Relaxed structures from a DFT study of P on Mg's site in MgZn7Se8 (F-43m)

They can include metastable forms and reference structures, such as a clean host or a free molecule. Learned potentials proposed many of the starting structures, and made any amorphous part.

A periodic cell (Mg7PSe64Zn56, charge -1), relaxed in r2SCAN:
128
Lattice="-11.4043 0 11.4043 0 11.4043 11.4043 -11.4043 11.4043 0" pbc="T T T"
P -0.558 0.545 0.323
Zn -2.22 2.218 0.632
Zn -5.722 8.545 2.831
Zn -11.373 8.584 2.802
Zn -5.725 2.876 2.871
Zn -2.881 5.719 2.869
Zn -14.337 11.366 2.976
Se -4.282 4.271 4.301
Se -7.14 7.119 4.273
Se -9.978 9.989 4.269
Se -12.825 12.836 4.303
Mg -5.732 0.01 5.744
Zn -5.719 5.702 5.71
Zn -14.235 8.526 5.732
Zn -8.566 8.546 5.692
Zn -2.855 8.542 5.691
Zn -11.401 11.41 5.717
Mg -5.725 11.391 5.672
Zn -14.252 14.249 5.729
Mg -11.414 17.132 5.744
Se -7.134 4.26 7.129
Se -4.281 7.116 7.129
Se -12.814 9.968 7.147
Se -9.96 12.824 7.142
Se -9.95 7.154 7.155
Se -7.172 9.936 7.15
Se -15.646 12.858 7.186
Se -12.862 15.643 7.185
Zn -8.563 5.689 8.544
Zn -5.72 8.54 8.539
Zn -11.395 8.535 8.573
Zn -14.249 11.391 8.571
Zn -8.534 11.402 8.569
Zn -17.117 14.248 8.571
Zn -11.385 14.255 8.567
Zn -14.253 17.114 8.568
Se -7.169 7.148 9.938
Se -4.28 9.976 9.943
Se -9.985 4.258 9.957
Se -12.83 7.109 9.98
Se -9.931 9.935 9.954
Se -15.671 9.963 9.991
Se -18.54 12.81 9.976
Se -7.108 12.834 9.976
Se -12.851 12.857 9.953
Se -15.647 15.644 9.952
Se -9.96 15.678 9.984
Se -12.811 18.541 9.966
Zn -8.549 2.845 11.386
Zn -11.398 5.693 11.395
Mg -5.7 5.707 11.404
Zn -14.24 8.535 11.419
Zn -8.543 8.542 11.414
Zn -2.851 8.556 11.363
Zn -17.11 11.4 11.406
Mg -11.398 11.39 11.41
Zn -5.694 11.404 11.39
Zn -8.54 14.242 11.413
Zn -14.25 14.253 11.405
Zn -11.398 17.116 11.399
Se -9.965 7.111 12.835
Se -18.543 9.964 12.812
Se -7.117 9.967 12.829
Se -15.672 12.822 12.829
Se -12.82 15.677 12.825
Se -9.964 18.547 12.804
Se -15.643 18.576 12.85
Se -12.776 4.321 12.922
Se -15.662 7.151 12.859
Se -12.852 9.934 12.874
Se -4.326 12.775 12.922
Se -9.942 12.851 12.867
Se -21.334 12.962 12.94
Se -18.562 15.649 12.854
Se -7.16 15.656 12.859
Se -12.968 21.36 12.922
Zn -19.957 11.397 14.223
Zn -17.094 14.264 14.245
Zn -14.241 17.122 14.238
Zn -8.566 17.111 14.235
Zn -11.389 8.541 14.263
Zn -14.254 11.395 14.26
Zn -8.549 11.391 14.256
Zn -11.4 14.25 14.256
Zn -19.936 17.105 14.267
Zn -17.103 19.951 14.26
Zn -22.746 14.344 14.368
Se -15.657 9.928 15.636
Se -18.568 12.865 15.625
Se -7.166 12.856 15.65
Se -9.944 15.648 15.64
Se -12.851 18.598 15.612
Se -12.86 7.155 15.651
Se -9.959 9.956 15.682
Se -12.822 12.817 15.675
Se -21.287 15.703 15.748
Se -15.664 15.687 15.662
Se -18.514 18.523 15.688
Se -15.699 21.3 15.743
Zn -11.399 11.391 17.102
Zn -8.561 14.242 17.096
Zn -19.905 14.251 17.144
Zn -14.25 14.252 17.106
Zn -17.084 17.1 17.117
Mg -11.413 17.128 17.07
Zn -19.937 19.942 17.126
Se -12.801 9.92 18.502
Se -9.937 12.789 18.51
Se -15.691 12.863 18.513
Se -12.865 15.681 18.524
Se -18.491 15.67 18.555
Se -15.656 18.51 18.551
Se -21.333 18.562 18.583
Se -18.563 21.337 18.589
Zn -14.278 11.345 19.829
Zn -11.361 14.254 19.853
Zn -17.012 14.321 20.024
Zn -14.318 17.026 20.021
Zn -19.923 17.109 19.955
Zn -17.098 19.937 19.959
Zn -22.707 20.012 20.015
Zn -20.012 22.716 20.023
Se -13.017 12.989 21.068
Se -18.538 18.546 21.362
Se -21.418 21.42 21.446
Se -15.544 15.551 21.467
Zn -19.984 19.995 22.706
Mg -17.056 17.049 22.757

A periodic cell (Mg7PSe64Zn56, charge +2, atomic moments summing to 0.7 μB), relaxed in r2SCAN:
128
Lattice="-11.4043 0 11.4043 0 11.4043 11.4043 -11.4043 11.4043 0" pbc="T T T"
Mg -5.705 5.7 0.003
P -11.405 11.403 0.003
Zn -2.897 2.894 0.09
Zn -8.516 8.513 0.084
Zn -2.891 0.109 2.891
Zn -5.731 2.872 2.878
Zn -0.089 2.894 2.899
Zn -8.535 5.678 2.877
Zn -2.875 5.726 2.876
Zn -11.304 8.523 2.886
Zn -5.683 8.532 2.875
Zn -8.52 11.324 2.895
Se -4.281 4.275 4.282
Se -7.129 7.122 4.283
Se -9.976 9.978 4.308
Se -12.83 12.833 4.31
Zn -8.544 2.862 5.694
Zn -2.878 2.872 5.731
Zn -5.71 5.696 5.711
Zn -8.535 8.529 5.73
Zn -2.874 8.532 5.683
Zn -14.247 8.567 5.708
Zn -11.406 11.404 5.749
Mg -5.704 11.399 5.705
Zn -8.562 14.252 5.716
Mg -11.405 17.104 5.706
Se -7.136 4.269 7.137
Se -4.282 7.123 7.131
Se -12.835 9.975 7.141
Se -9.977 12.833 7.139
Se -9.956 7.155 7.166
Se -7.164 9.951 7.165
Se -15.656 12.854 7.166
Se -12.859 15.646 7.165
Zn -8.528 0.069 8.528
Zn -11.337 2.879 8.529
Zn -5.694 2.862 8.545
Zn -8.544 5.715 8.545
Zn -2.876 5.678 8.536
Zn -5.73 8.529 8.536
Zn -0.084 8.512 8.515
Zn -2.894 11.324 8.52
Zn -14.25 5.717 8.559
Zn -17.098 8.564 8.559
Zn -11.4 8.557 8.561
Zn -14.256 11.414 8.563
Zn -8.561 11.398 8.562
Zn -11.415 14.252 8.563
Zn -5.716 14.253 8.562
Zn -8.562 17.101 8.562
Se -9.947 9.944 9.949
Se -9.988 4.288 9.989
Se -12.835 7.134 9.981
Se -7.164 7.155 9.958
Se -15.678 9.976 9.981
Se -4.307 9.979 9.977
Se -18.522 12.822 9.99
Se -7.138 12.833 9.978
Se -12.864 12.861 9.95
Se -15.653 15.643 9.955
Se -9.977 15.674 9.978
Se -12.831 18.504 9.978
Zn -8.529 2.88 11.337
Zn -2.886 8.522 11.304
Zn -11.409 5.739 11.409
Zn -14.254 8.56 11.414
Zn -8.561 8.557 11.4
Zn -17.075 11.402 11.412
Mg -11.406 11.402 11.408
Zn -5.749 11.404 11.407
Zn -14.254 14.25 11.4
Zn -8.563 14.252 11.415
Mg -17.104 17.107 11.41
Zn -11.407 17.065 11.408
Se -12.836 4.298 12.837
Se -9.98 7.133 12.835
Se -18.516 9.974 12.839
Se -7.14 9.976 12.836
Se -21.425 12.8 12.82
Se -15.677 12.83 12.836
Se -4.309 12.833 12.831
Se -12.835 15.671 12.836
Se -9.977 18.504 12.832
Se -12.783 21.441 12.783
Se -15.651 7.159 12.858
Se -12.866 9.944 12.866
Se -9.949 12.861 12.865
Se -18.59 15.625 12.864
Se -7.164 15.646 12.86
Se -15.617 18.599 12.856
Zn -5.708 8.567 14.247
Zn -17.097 14.254 14.249
Zn -14.246 17.106 14.246
Zn -8.559 5.717 14.25
Zn -11.414 8.56 14.255
Zn -14.253 11.398 14.253
Zn -8.562 11.414 14.256
Zn -11.399 14.251 14.254
Se -15.649 9.95 15.65
Se -18.587 12.863 15.629
Se -21.35 15.628 15.628
Se -12.855 18.598 15.618
Se -15.616 21.358 15.617
Se -12.857 7.159 15.653
Se -9.98 9.976 15.678
Se -12.835 12.83 15.677
Se -7.164 12.853 15.657
Se -9.954 15.643 15.654
Se -15.677 15.685 15.677
Se -18.53 18.538 15.678
Zn -8.559 8.564 17.098
Zn -11.411 11.402 17.075
Zn -14.249 14.254 17.096
Zn -17.106 17.112 17.106
Mg -11.407 17.107 17.105
Mg -17.105 22.802 17.107
Se -12.838 9.974 18.516
Se -9.989 12.822 18.523
Se -18.534 15.682 18.535
Se -15.677 18.538 18.531
Se -15.628 12.864 18.588
Se -12.863 15.625 18.591
Se -21.351 18.586 18.586
Se -18.589 21.352 18.59
Se -12.817 12.797 21.428
Se -15.627 15.628 21.351
Se -18.585 18.586 21.353
Se -21.409 21.386 21.408

A periodic cell (Mg3PSe32Zn28, charge +1), relaxed in r2SCAN:
64
Lattice="0 11.4043 0 -11.4043 0 0 0 0 11.4043" pbc="T T T"
P -0.812 0.818 0.807
Se -9.905 7.096 1.348
Se -7.092 9.906 1.348
Se -1.322 10.013 1.314
Se -10.003 1.356 1.351
Se -4.265 1.385 1.375
Se -7.163 4.164 1.398
Se -1.384 4.263 1.377
Se -4.158 7.17 1.397
Zn -5.681 2.813 2.81
Zn -8.518 5.663 2.795
Zn -2.814 5.677 2.807
Zn -11.229 8.487 2.825
Zn -5.664 8.516 2.797
Zn -8.49 11.231 2.82
Zn -2.856 11.377 2.844
Zn -11.381 2.873 2.871
Se -7.167 1.404 4.153
Se -9.9 4.225 4.22
Se -4.228 4.232 4.224
Se -7.076 7.079 4.209
Se -1.405 7.171 4.153
Se -4.212 9.91 4.205
Se -1.382 1.384 4.252
Se -9.935 9.937 4.27
Zn -8.521 2.795 5.665
Zn -2.814 2.811 5.674
Mg -11.387 5.687 5.677
Zn -5.662 5.656 5.652
Zn -8.483 8.483 5.67
Zn -2.804 8.518 5.66
Zn -11.376 11.377 5.69
Mg -5.676 11.39 5.669
Se -9.913 1.357 7.093
Se -7.072 4.216 7.068
Se -9.898 7.131 7.123
Se -4.215 7.074 7.065
Se -7.123 9.903 7.117
Se -1.35 9.907 7.084
Se -4.16 1.404 7.16
Se -1.404 4.164 7.158
Zn -11.25 2.822 8.501
Zn -5.669 2.796 8.518
Zn -8.484 5.67 8.475
Zn -2.801 5.664 8.514
Zn -5.672 8.482 8.471
Zn -2.825 11.23 8.481
Zn -11.248 8.577 8.578
Zn -8.578 11.247 8.573
Se -7.1 1.358 9.907
Se -4.225 4.226 9.898
Se -9.936 4.28 9.929
Se -7.128 7.131 9.887
Se -1.354 7.097 9.902
Se -4.278 9.939 9.927
Se -1.356 1.349 9.998
Se -10.033 10.036 10.029
Zn -8.507 2.823 11.246
Zn -2.831 8.493 11.226
Zn -8.581 8.576 11.242
Zn -2.876 2.868 11.377
Zn -11.377 5.695 11.373
Mg -5.684 5.688 11.38
Zn -5.702 11.374 11.37

A periodic cell (Mg7PSe64Zn56, charge -1), relaxed in r2SCAN:
128
Lattice="-11.4043 0 11.4043 0 11.4043 11.4043 -11.4043 11.4043 0" pbc="T T T"
P -11.059 10.848 0.528
Zn -10.748 9.196 2.202
Zn -0.03 2.848 2.835
Zn -8.534 5.689 2.874
Se -4.274 4.278 4.268
Se -7.103 7.13 4.271
Se -9.888 10.031 4.32
Se -12.853 12.828 4.264
Zn -2.856 2.854 5.697
Zn -5.696 5.7 5.704
Zn -8.535 8.528 5.716
Zn -11.415 11.412 5.688
Se -7.134 4.273 7.121
Se -9.951 7.148 7.146
Se -4.272 7.134 7.122
Se -12.832 9.977 7.101
Se -9.971 12.846 7.102
Se -7.155 9.948 7.157
Se -15.653 12.866 7.155
Se -12.868 15.653 7.155
Zn -5.711 2.851 8.546
Zn -8.573 5.696 8.548
Zn -17.058 8.564 8.501
Zn -11.392 8.57 8.526
Zn -14.235 11.416 8.529
Zn -8.543 11.427 8.532
Zn -11.386 14.272 8.534
Zn -2.854 5.711 8.551
Zn -5.704 8.563 8.552
Se -7.164 7.154 9.932
Se -9.936 9.959 9.926
Se -4.286 10.014 9.929
Se -12.847 12.876 9.927
Se -15.652 15.647 9.933
Se -9.997 4.266 9.961
Se -12.82 7.135 9.958
Se -15.663 9.991 9.959
Se -18.537 12.824 9.971
Se -7.122 12.852 9.952
Se -9.969 15.7 9.956
Se -12.845 18.548 9.977
Zn -8.59 2.835 11.374
Mg -17.06 5.669 11.412
Zn -11.403 5.702 11.394
Mg -5.727 5.679 11.398
Zn -14.241 8.561 11.38
Zn -8.542 8.567 11.385
Zn -2.943 8.556 11.362
Zn -17.092 11.41 11.397
Mg -11.398 11.411 11.389
Zn -5.693 11.423 11.383
Zn -14.232 14.279 11.387
Zn -8.545 14.273 11.379
Zn -11.409 17.121 11.391
Se -12.835 4.27 12.808
Se -9.974 7.137 12.814
Se -18.504 9.979 12.822
Se -7.122 9.991 12.811
Se -15.662 12.845 12.81
Se -9.938 12.875 12.842
Se -4.293 12.882 12.788
Se -12.828 15.704 12.823
Se -9.879 18.487 12.766
Se -15.625 7.165 12.855
Se -12.856 9.951 12.851
Se -21.286 12.848 12.944
Se -18.591 15.622 12.85
Se -7.158 15.648 12.857
Se -15.682 18.53 12.853
Se -13.123 21.218 13.017
Zn -14.238 5.7 14.245
Zn -8.552 5.709 14.241
Zn -17.08 8.568 14.24
Zn -11.398 8.559 14.246
Zn -5.687 8.567 14.234
Zn -14.239 11.427 14.241
Zn -8.543 11.42 14.236
Zn -17.062 14.3 14.24
Zn -11.393 14.279 14.231
Zn -5.708 14.259 14.243
Zn -19.841 11.452 14.336
Zn -2.959 11.46 14.257
Zn -14.187 17.201 14.313
Se -12.852 7.161 15.644
Se -15.622 9.95 15.639
Se -7.163 12.869 15.646
Se -21.353 15.641 15.628
Se -12.75 18.658 15.551
Se -9.973 9.988 15.664
Se -12.818 12.844 15.665
Se -18.462 12.913 15.689
Se -15.651 15.711 15.659
Se -9.949 15.655 15.651
Se -18.534 18.537 15.663
Se -15.682 21.348 15.675
Mg -11.461 17.154 17.048
Zn -14.182 19.898 17.006
Zn -14.235 8.564 17.108
Zn -8.551 8.558 17.089
Mg -17.063 11.393 17.131
Zn -11.402 11.411 17.102
Mg -5.723 11.401 17.116
Zn -19.938 14.275 17.086
Zn -14.252 14.28 17.096
Zn -8.573 14.252 17.103
Mg -22.801 17.098 17.1
Zn -17.085 17.124 17.084
Se -12.83 9.997 18.537
Se -9.998 12.844 18.534
Se -18.518 15.695 18.509
Se -12.851 15.664 18.541
Se -15.647 18.548 18.491
Se -15.622 12.875 18.56
Se -21.349 18.567 18.553
Se -18.582 21.35 18.57
Zn -11.418 8.561 19.947
Zn -8.583 11.425 19.949
Zn -17.084 14.276 19.932
Zn -19.937 17.122 19.933
Zn -14.252 17.112 19.925
Zn -14.181 11.508 20.007
Zn -11.498 14.227 19.984
Se -15.623 15.649 21.328
Se -18.452 18.51 21.288
Se -21.249 21.249 21.326
Se -12.757 12.8 21.418
Zn -14.185 14.21 22.702
Zn -19.826 19.87 22.747

A periodic cell (Mg3PSe32Zn28, charge -1), relaxed in r2SCAN with forces of up to 0.15 eV/Å left:
64
Lattice="0 11.4043 0 -11.4043 0 0 0 0 11.4043" pbc="T T T"
Se -0.937 9.428 0.66
Se -4.329 1.516 1.309
Se -7.235 4.127 1.388
Se -1.417 4.256 1.39
Se -9.851 7.044 1.381
Se -4.25 7.136 1.403
Se -7.145 9.967 1.395
Se -10.193 1.275 1.495
P -0.671 11.069 2.068
Zn -2.767 0.387 2.732
Zn -5.734 2.841 2.816
Zn -8.472 5.663 2.819
Zn -2.822 5.69 2.8
Zn -11.281 8.522 2.777
Zn -5.653 8.6 2.804
Zn -0.009 2.886 2.907
Zn -8.61 11.357 2.854
Se -4.074 10.045 4.04
Se -7.163 1.428 4.203
Se -9.89 4.259 4.232
Se -4.279 4.275 4.225
Se -7.048 7.121 4.224
Se -1.42 7.185 4.155
Se -9.895 9.884 4.351
Se -1.409 1.592 4.477
Zn -2.809 8.611 5.607
Mg -5.597 11.384 5.589
Zn -8.543 2.817 5.692
Mg -11.389 5.72 5.663
Zn -5.67 5.698 5.671
Zn -8.449 8.502 5.72
Zn -11.375 11.374 5.706
Zn -2.91 2.949 5.803
Se -4.226 7.149 7.042
Se -9.953 1.412 7.109
Se -7.102 4.263 7.089
Se -9.909 7.142 7.137
Se -7.052 9.941 7.083
Se -1.412 9.963 7.112
Se -4.254 1.446 7.165
Se -1.417 4.263 7.162
Zn -8.546 5.665 8.524
Zn -2.852 5.68 8.488
Zn -5.681 8.519 8.498
Zn -8.54 11.314 8.49
Zn -2.76 0.066 8.579
Zn -0.082 2.732 8.581
Zn -5.731 2.82 8.556
Zn -11.31 8.587 8.57
Se -10.01 4.242 9.919
Se -4.244 4.24 9.889
Se -1.401 7.045 9.876
Se -7.132 7.129 9.893
Se -9.932 10.026 9.922
Se -4.313 10.004 9.903
Se -1.346 1.319 10.041
Se -7.174 1.399 9.957
Zn -2.771 2.81 11.246
Zn -2.983 8.47 11.201
Zn -8.72 2.737 11.337
Zn -8.581 8.576 11.271
Mg -5.735 5.635 11.382
Zn -11.381 5.677 11.389
Zn -5.744 11.385 11.377

A periodic cell (Mg7PSe64Zn56, atomic moments summing to 0.6 μB), relaxed in r2SCAN:
128
Lattice="-11.4043 0 11.4043 0 11.4043 11.4043 -11.4043 11.4043 0" pbc="T T T"
Zn -2.914 2.863 0.076
Zn -8.552 8.499 0.059
Zn -0.08 2.851 2.9
Zn -2.868 5.706 2.874
Zn -5.702 8.537 2.87
Zn -8.56 11.329 2.889
Se -4.286 4.264 4.288
Se -7.136 7.114 4.288
Se -10.005 9.947 4.287
Se -12.86 12.8 4.292
Zn -5.709 5.693 5.715
Zn -8.564 8.545 5.71
Zn -2.862 8.541 5.714
Zn -11.411 11.395 5.708
Mg -5.709 11.397 5.714
Zn -14.263 14.244 5.713
Zn -8.566 14.239 5.706
Mg -11.405 17.093 5.711
Se -7.137 4.263 7.14
Se -4.283 7.116 7.142
Se -12.843 9.961 7.13
Se -9.985 12.818 7.137
Se -9.954 7.151 7.167
Se -7.165 9.934 7.169
Se -15.654 12.851 7.169
Se -12.868 15.639 7.167
Zn -11.415 2.873 8.542
Zn -8.557 5.704 8.558
Zn -11.413 8.548 8.555
Zn -5.706 8.547 8.57
Zn -0.058 8.506 8.56
Zn -2.884 11.34 8.571
Zn -14.259 11.395 8.556
Zn -8.559 11.393 8.559
Zn -17.105 14.248 8.56
Zn -11.414 14.248 8.559
Zn -5.714 14.243 8.56
Zn -14.258 17.098 8.568
Zn -8.563 17.094 8.559
Se -9.987 4.281 9.986
Se -12.843 7.119 9.984
Se -7.167 7.151 9.956
Se -9.953 9.933 9.952
Se -15.687 9.964 9.983
Se -4.285 9.951 10.009
Se -18.53 12.816 9.985
Se -7.139 12.82 9.985
Se -12.869 12.851 9.953
Se -15.652 15.635 9.954
Se -9.985 15.667 9.983
Se -12.854 18.518 10.005
P -10.775 0.627 10.786
Zn -8.537 2.87 11.397
Zn -11.41 5.708 11.409
Zn -14.263 8.547 11.413
Zn -8.557 8.548 11.412
Zn -17.101 11.397 11.409
Mg -11.409 11.395 11.41
Zn -5.71 11.398 11.412
Zn -14.257 14.249 11.411
Zn -8.56 14.249 11.413
Mg -17.086 17.119 11.411
Zn -11.408 17.1 11.41
Mg -5.713 17.095 11.41
Zn -14.181 20.03 11.495
Se -12.726 21.49 12.725
Se -12.844 4.282 12.844
Se -9.986 7.12 12.842
Se -18.531 9.962 12.838
Se -7.133 9.965 12.842
Se -15.684 12.819 12.84
Se -12.84 15.672 12.84
Se -15.657 7.15 12.868
Se -12.87 9.935 12.87
Se -4.294 12.804 12.862
Se -21.342 12.889 12.915
Se -9.953 12.853 12.87
Se -7.169 15.64 12.871
Se -18.552 15.657 12.866
Se -10.002 18.516 12.856
Se -15.633 18.578 12.865
Zn -11.494 20.029 14.179
Zn -14.185 22.721 14.181
Zn -11.413 8.548 14.264
Zn -14.259 11.394 14.263
Zn -8.558 11.397 14.26
Zn -17.113 14.248 14.258
Zn -5.715 14.245 14.267
Zn -11.412 14.251 14.259
Zn -19.961 17.099 14.258
Zn -14.265 17.115 14.263
Zn -8.567 17.099 14.263
Zn -17.099 19.946 14.264
Se -18.581 12.845 15.64
Se -21.36 15.627 15.642
Se -12.865 18.578 15.631
Se -15.632 21.344 15.628
Se -12.865 7.153 15.663
Se -15.652 9.938 15.66
Se -9.986 9.967 15.688
Se -12.839 12.821 15.688
Se -7.171 12.854 15.659
Se -9.954 15.636 15.656
Se -15.689 15.667 15.685
Se -18.543 18.52 15.686
Zn -11.407 11.402 17.108
Zn -8.562 14.249 17.112
Zn -14.263 14.25 17.111
Zn -17.116 17.097 17.109
Mg -11.412 17.121 17.087
Zn -14.267 19.946 17.093
Zn -19.962 19.951 17.11
Mg -17.085 22.801 17.084
Se -12.833 9.969 18.541
Se -9.989 12.821 18.54
Se -18.543 15.663 18.536
Se -12.872 15.66 18.55
Se -15.691 18.521 18.535
Se -18.548 21.342 18.545
Se -15.641 12.848 18.583
Se -21.356 18.561 18.575
Zn -19.937 22.799 19.937
Zn -14.264 17.103 19.957
Zn -17.113 19.951 19.957
Se -21.311 21.271 21.322
Se -12.926 12.9 21.354
Se -15.652 15.636 21.354
Se -18.573 18.557 21.353

A periodic cell (Mg7PSe64Zn56, atomic moments summing to 0.5 μB), relaxed in r2SCAN:
128
Lattice="-11.4043 0 11.4043 0 11.4043 11.4043 -11.4043 11.4043 0" pbc="T T T"
P -0.405 0.382 0.41
Zn -2.846 5.681 2.847
Zn -2.874 0.001 2.872
Zn -11.347 8.508 2.857
Zn -5.691 8.536 2.853
Zn -8.493 11.355 2.865
Se -4.271 4.255 4.273
Se -7.12 7.107 4.276
Se -9.96 9.965 4.28
Se -12.811 12.819 4.265
Mg -5.723 0.002 5.725
Zn -5.699 5.682 5.699
Zn -8.538 8.532 5.707
Zn -2.85 8.534 5.693
Zn -14.248 8.559 5.699
Zn -11.394 11.399 5.705
Mg -5.696 11.397 5.701
Zn -14.243 14.246 5.7
Mg -11.399 17.121 5.724
Se -7.12 4.255 7.124
Se -4.274 7.107 7.122
Se -12.819 9.971 7.131
Se -9.969 12.828 7.126
Se -9.94 7.149 7.158
Se -7.16 9.939 7.156
Se -15.633 12.853 7.16
Se -12.856 15.638 7.159
Zn -11.35 2.86 8.504
Zn -8.539 5.694 8.539
Zn -5.713 8.531 8.534
Zn -2.865 11.345 8.494
Zn -14.25 17.098 8.548
Zn -14.255 5.707 8.551
Zn -11.394 8.543 8.552
Zn -14.246 11.4 8.559
Zn -8.551 11.4 8.55
Zn -17.09 14.247 8.55
Zn -11.397 14.255 8.555
Se -7.158 7.148 9.94
Se -9.941 9.938 9.942
Se -12.854 12.859 9.948
Se -15.641 15.642 9.945
Se -9.961 4.273 9.967
Se -12.822 7.12 9.979
Se -15.67 9.968 9.978
Se -4.286 9.961 9.96
Se -18.508 12.807 9.959
Se -7.126 12.828 9.97
Se -9.966 15.682 9.967
Se -12.807 18.52 9.952
Zn -2.867 8.499 11.342
Zn -8.491 2.863 11.352
Zn -11.399 5.692 11.402
Zn -14.252 8.546 11.406
Zn -8.552 8.543 11.395
Zn -17.094 11.399 11.409
Mg -11.4 11.395 11.403
Zn -5.707 11.399 11.395
Zn -14.247 14.256 11.401
Zn -8.555 14.256 11.398
Mg -17.102 17.1 11.4
Zn -11.397 17.105 11.398
Mg -5.721 17.121 11.402
Se -12.821 4.255 12.824
Se -9.976 7.12 12.826
Se -18.513 9.949 12.816
Se -7.13 9.971 12.822
Se -15.669 12.827 12.829
Se -4.27 12.82 12.815
Se -12.822 15.68 12.824
Se -9.952 18.522 12.808
Se -15.641 7.145 12.864
Se -12.86 9.939 12.863
Se -21.234 12.914 12.907
Se -9.946 12.86 12.856
Se -7.16 15.64 12.858
Se -18.554 15.651 12.864
Se -15.655 18.556 12.856
Se -12.936 21.239 12.92
Zn -5.699 8.559 14.25
Zn -8.558 11.402 14.248
Zn -5.703 14.248 14.246
Zn -17.091 14.262 14.25
Zn -11.399 14.258 14.249
Zn -14.239 17.12 14.242
Zn -8.548 5.706 14.256
Zn -11.404 8.546 14.254
Zn -14.253 11.398 14.255
Zn -22.779 14.263 14.262
Zn -8.549 17.1 14.251
Se -12.861 7.144 15.643
Se -15.644 9.935 15.647
Se -7.16 12.854 15.638
Se -9.943 15.643 15.644
Se -9.976 9.968 15.673
Se -12.826 12.828 15.672
Se -18.55 12.865 15.651
Se -21.341 15.665 15.666
Se -15.667 15.688 15.672
Se -18.529 18.537 15.677
Se -12.852 18.56 15.654
Se -15.67 21.35 15.672
Zn -11.406 11.402 17.096
Zn -8.549 14.249 17.094
Zn -19.948 14.262 17.105
Zn -14.246 14.263 17.094
Zn -17.095 17.117 17.096
Mg -11.401 17.1 17.104
Zn -19.954 19.959 17.113
Se -12.81 9.946 18.516
Se -9.957 12.808 18.514
Se -18.524 15.689 18.526
Se -15.675 18.537 18.531
Se -15.644 12.865 18.556
Se -12.859 15.648 18.564
Se -21.352 18.589 18.584
Se -18.585 21.353 18.586
Zn -17.104 14.262 19.949
Zn -19.947 17.128 19.949
Zn -22.743 20.027 20.019
Zn -17.112 19.959 19.956
Zn -20.011 22.762 20.013
Se -12.906 12.898 21.253
Se -15.663 15.663 21.345
Se -18.581 18.588 21.356
Se -21.457 21.475 21.463
Zn -20.013 20.026 22.749
Zn -14.265 14.263 22.787

A periodic cell (Mg3PSe32Zn28, charge +3), relaxed in HSE06:
64
Lattice="0 11.4043 0 -11.4043 0 0 0 0 11.4043" pbc="T T T"
Zn -2.898 2.897 0.118
Zn -8.504 8.503 0.116
Se -10.099 1.301 1.292
Se -1.294 10.107 1.295
Se -4.297 1.422 1.421
Se -7.188 4.213 1.436
Se -1.422 4.302 1.42
Se -9.979 7.104 1.421
Se -4.214 7.187 1.445
Se -7.1 9.979 1.42
Zn -2.904 0.115 2.903
Zn -5.716 2.865 2.86
Zn -0.122 2.899 2.899
Zn -8.537 5.686 2.859
Zn -2.867 5.71 2.865
Zn -11.286 8.498 2.902
Zn -5.692 8.535 2.865
Zn -8.503 11.281 2.897
Se -7.188 1.446 4.207
Se -9.955 4.212 4.206
Se -1.447 7.186 4.214
Se -4.215 9.954 4.214
Se -1.423 1.421 4.297
Se -4.275 4.272 4.274
Se -7.129 7.126 4.274
Se -9.98 9.979 4.296
Zn -11.401 0 5.702
Mg -5.7 0.007 5.699
Zn -8.536 2.864 5.684
Zn -2.861 2.864 5.715
Mg -11.394 5.701 5.699
Zn -5.701 5.7 5.699
Zn -8.537 8.54 5.714
Zn -2.865 8.535 5.692
Se -9.973 1.427 7.098
Se -7.123 4.277 7.122
Se -4.275 7.126 7.127
Se -1.421 9.98 7.099
Se -4.208 1.446 7.187
Se -1.438 4.213 7.188
Se -9.954 7.193 7.187
Se -7.187 9.962 7.186
Zn -8.507 0.115 8.506
Zn -11.284 2.893 8.506
Zn -5.686 2.865 8.535
Zn -8.536 5.715 8.534
Zn -2.861 5.686 8.536
Zn -5.714 8.54 8.537
Zn -0.118 8.502 8.502
Zn -2.898 11.283 8.503
Se -7.099 1.427 9.972
Se -4.207 4.212 9.954
Se -9.974 4.302 9.972
Se -1.422 7.104 9.978
Se -7.188 7.193 9.953
Se -4.296 9.979 9.979
Se -1.292 1.301 10.097
Se -10.101 10.109 10.098
Zn -8.507 2.894 11.282
Zn -2.899 8.501 11.287
P -11.401 0.001 11.4
Zn -5.703 -0.001 11.4
Zn -11.401 5.698 11.4
Mg -5.699 5.702 11.393

A periodic cell (Mg3PSe32Zn28, charge +2, net moment 1 μB), relaxed in HSE06:
64
Lattice="0 11.4043 0 -11.4043 0 0 0 0 11.4043" pbc="T T T"
Zn -2.89 2.885 0.075
Zn -8.517 8.511 0.075
Se -1.325 10.076 1.325
Se -10.02 1.381 1.419
Se -4.298 1.427 1.421
Se -7.175 4.226 1.441
Se -1.425 4.29 1.424
Se -9.974 7.104 1.421
Se -4.207 7.193 1.442
Se -7.111 9.975 1.424
Zn -2.874 0.096 2.873
Zn -5.713 2.864 2.861
Zn -0.077 2.885 2.89
Zn -8.538 5.688 2.861
Zn -2.858 5.711 2.857
Zn -11.305 8.528 2.872
Zn -5.69 8.543 2.857
Zn -8.517 11.324 2.889
Se -7.177 1.454 4.225
Se -9.947 4.224 4.226
Se -1.443 7.193 4.207
Se -4.208 9.958 4.207
Se -1.422 1.427 4.297
Se -4.272 4.28 4.271
Se -7.121 7.129 4.271
Se -9.974 9.979 4.297
Mg -5.693 0.002 5.692
Zn -8.547 2.854 5.702
Zn -2.862 2.864 5.713
Mg -11.398 5.708 5.692
Zn -5.702 5.699 5.701
Zn -8.537 8.538 5.712
Zn -2.858 8.543 5.689
Zn 0.001 11.402 5.709
Se -9.979 1.422 7.12
Se -7.125 4.275 7.124
Se -4.272 7.129 7.12
Se -1.425 9.976 7.11
Se -4.227 1.454 7.176
Se -1.442 4.226 7.174
Se -9.947 7.174 7.176
Se -7.175 9.958 7.174
Zn -8.537 0.055 8.536
Zn -11.346 2.863 8.536
Zn -5.703 2.854 8.546
Zn -8.546 5.698 8.545
Zn -2.862 5.688 8.537
Zn -5.713 8.539 8.537
Zn -0.075 8.511 8.516
Zn -2.89 11.325 8.516
Se -4.227 4.224 9.946
Se -7.177 7.174 9.946
Se -7.121 1.422 9.978
Se -1.421 1.383 10.018
Se -9.978 4.279 9.977
Se -1.422 7.104 9.973
Se -10.018 9.98 10.018
Se -4.297 9.979 9.973
Zn -8.537 2.863 11.344
Zn -2.872 8.529 11.305
P -11.382 0.019 11.382
Zn -11.402 5.69 11.401
Mg -5.693 5.708 11.398
Zn -5.71 11.402 11.402
